Calculated properties

According to r²SCAN+rVV10//rev-vdW-DF2, the reaction Ru(cymene)(chd)* + O* → Ru(cyclo[CH2CHCHCHCHCH])(cymene)* + OH* on Ru(10-15) (chd: 1,3-cyclohexadiene, cymene: p-cymene) (remark: this method puts whole depositions too far uphill) has a reaction energy E<sub>rxn</sub>, non-interacting separate adsorbates of -0.21 eV. According to r²SCAN+rVV10//rev-vdW-DF2, the reaction Ru(tmm)(CO)3* → Ru(CH2C(CH)CH2)(CO)3* + H* on Al-terminated RuAl(100) (tmm: trimethylenemethane) (remark: this method puts whole depositions too far uphill) has a reaction energy E<sub>rxn</sub>, non-interacting separate adsorbates of -1.12 eV.